First-principles data

| compound | symmetry | theory | average volume per atom [Å³ per atom] |
|---|---|---|---|
| Cu3GaO6 | P21/c | r²SCAN | 9 |
| Ba4CoS5 | P2_1/m, #11 | HSE06 | 29 |
| Ba2In2SnN4 | C2/m, #12 | r²SCAN | 22 |
| NiAu2ZrO4 | Pm, #6 | r2SCAN+U | 13 |
| Mn7OF18 | P-1, #2 | r2SCAN+U+rVV10 | 20 |
| YAuF6 | P2_1/c, #14 | r²SCAN | 14 |
| Hf4WAl2Si | I4/mcm, #140 | r²SCAN | 18 |
| Ba2WO3N | Immm, #71 | r²SCAN | 16 |
| LiBa3Sc2InAs2O5 | I-4m2, #119 | r²SCAN | 18 |
| Ti2MoFe6 | P6_3/mmc, #194 | r²SCAN | 13 |
| SrFe2O5 | C2/c, #15 | r2SCAN+U | 12 |
| Ni2SbP | Pmma, #51 | r2SCAN+rVV10 | 15 |
| ScSnSbS5 | P-1, #2 | r2SCAN+rVV10 | 24 |
| InTiN2 | P3, #143 | r²SCAN | 13 |
| LiIn3 | Pnma, #62 | r²SCAN | 25 |
| Na2BaMgI6 | P2_1, #4 | r²SCAN | 38 |
| NaNi4O8 | Cmcm | r²SCAN | 12 |
| BeCO3 | R-3c | r²SCAN | 7 |
| MgGa2GeN4 | Pc | r²SCAN | 12 |
| YZn2AlSe5 | R3m | optB86b-vdW | 25 |
| CuFeTeS | P3m1, #156 | r²SCAN | 22 |
| La4NiSb5 | P-4m2, #115 | r2SCAN+rVV10 | 31 |
| BiSc2Se5 | C2/m, #12 | r2SCAN+rVV10 | 26 |
| full-Heusler Co2MnAl | - | r²SCAN | 11 |